First-principles data

crystal  space group  case  functional  remark  result
Co3PtGeSi3  R3, rhombohedral  +2.4% (0001) biaxial strain, out-of-plane dimension fixed  RPBE  -  density of states within about 0.2 eV of the Fermi level 0.485 states/eV per atom
Pd2AgLi  Fm-3m, cubic  -  DFT-LDA  doubtful  density of states within about 0.2 eV of the Fermi level 0.361 states/eV per atom
beta-niobium subnitride  -  ε_biax = -1.2% in the (0001) plane  DFT-LDA  -  density of states within about 0.2 eV of the Fermi level 0.374 states/eV per atom
RhPtP2F2  P3m1, trigonal  pressurized to 1.5 GPa  LDA (VWN)  -  density of states within about 0.2 eV of the Fermi level 0.393 states/eV per atom
AuIn2Sb2  P-1  +0.75% biaxial strain in the (001) plane  DFT (PBEsol)  -  density of states within about 0.2 eV of the Fermi level 0.392 states/eV per atom; energy relative to the unstrained cell 1.069 meV/atom; mean in-plane stress, positive in tension 0.867 GPa
HgInO2  P63/mmc  -  DFT (PBEsol)  -  density of states within about 0.2 eV of the Fermi level 0.391 states/eV per atom
GaBNP  P3m1, trigonal  pressurized to 2 GPa  rev-vdW-DF2  -  density of states within about 0.2 eV of the Fermi level 0.163 states/eV per atom; mean Fermi velocity 11.69 10⁵ m/s
arsenic  Pm-3m, cubic  -  PBE+D4  doubtful  density of states within about 0.2 eV of the Fermi level 0.421 states/eV per atom